DFT results

- RbDyCdSe₃ in Cmcm: HSE06 hybrid DFT (remark: 4f levels left out) calculated minimum direct energy gap 3.00 eV, calculated band gap including spin-orbit coupling 2.88 eV
- La3AsTe3 in P21/m: r2SCAN+rVV10 ΔHf -1.76 eV atom⁻¹
- ordered Mg₀.₅Cd₀.₅SnAs₂ in I4̄: HSE06 with spin-orbit coupling where it matters, averaged at 300 K, over all directions HSE06 mean hole effective mass mh* 0.45 m0
- pseudowollastonite-type SrGeO3 in C2/c: a fit to the RPA's screening (on r2SCAN's bands) screening parameter 1.35 Å⁻¹
- ZrPt₅Si in P4/mmm: r2SCAN meta-GGA G 88 GPa, Young's modulus 235 GPa
- TlBC₄N₄ in I4₁/a: HSE06 hybrid DFT calculated VBM–CBM gap 5.92 eV
- Cu₂₄Al₅ in I4̄3m: r2SCAN meta-GGA calculated VBM–CBM gap 0.00 eV
- SrSnS3 in Pnma: r2SCAN meta-GGA ΔHf -1.29 eV atom⁻¹
- P₄Se₄ in P2₁/c: r2SCAN+rVV10 G 9 GPa, Young's modulus 22 GPa
- Mg₂TiO₄ in Ima2: r2SCAN meta-GGA theoretical density 3.55 g/cc, cohesive energy per atom 5.92 eV atom⁻¹ [observed: Mg2TiO4 (Fd-3m): density 3.53 g/cm³ (298 K)]
- PrAgGa₂ in R3̄m: r2SCAN meta-GGA ΔHf -0.48 eV atom⁻¹
- NaSi in C2/c, (201) surface: r2SCAN+rVV10 γ_surf 0.43 J/m2